Computed values

Crystal & Symmetry & System & Theory & Remark & Result \\
\hline
MoFeSn & P6$_{3}$/mmc, hexagonal & -1% biaxial strain in the (0001) plane & GGA-PBEsol & - & D(E) averaged from about 0.2 eV below to about 0.2 eV above E$_{F}$ 0.850 states/eV per atom; highest spin moment of any atom 2.009 μB; strain energy E$_{s}$ 3.708 meV atom⁻¹; average in-plane normal stress (+ tensile, − compressive) -3.750 GPa \\
Ti$_{3}$Ru$_{5}$ & Im-3m, cubic & - & LDA & - & D(E) averaged from about 0.2 eV below to about 0.2 eV above E$_{F}$ 1.067 states/eV per atom; spin polarization near the Fermi level -10.19 %; highest spin moment of any atom 0.697 μB \\
titanium nitride (TiN) & - & +3% biaxial strain in the (110) plane & GGA-PBE & - & D(E) averaged from about 0.2 eV below to about 0.2 eV above E$_{F}$ 0.454 states/eV per atom; mean Fermi speed 6.576 10⁵ m/s; strain energy E$_{s}$ 28.65 meV atom⁻¹; average in-plane normal stress (+ tensile, − compressive) 15.45 GPa \\
C$_{2}$GeSi$_{5}$ & Cmm2, orthorhombic & - & GGA-PBE & - & D(E) averaged from about 0.2 eV below to about 0.2 eV above E$_{F}$ 0.105 states/eV per atom \\
oP10-iron tetraboride & - & -3% biaxial strain in the (010) plane & vdW-DF-C09 & - & D(E) averaged from about 0.2 eV below to about 0.2 eV above E$_{F}$ 0.290 states/eV per atom \\
NbWSe2Te2 & P3m1 & +3% biaxial strain in the (0001) plane & LDA & - & D(E) averaged from about 0.2 eV below to about 0.2 eV above E$_{F}$ 0.576 states/eV per atom \\
SiSCl2 & C2/m & on the lattice of SiSBr2 & rVV10 & doubtful & D(E) averaged from about 0.2 eV below to about 0.2 eV above E$_{F}$ 0.316 states/eV per atom \\
W$_{2}$RuAl$_{5}$ & P4/mmm, tetragonal & +3.38% shear strain between [100] and [001] & GGA-PBE & - & D(E) averaged from about 0.2 eV below to about 0.2 eV above E$_{F}$ 0.561 states/eV per atom \\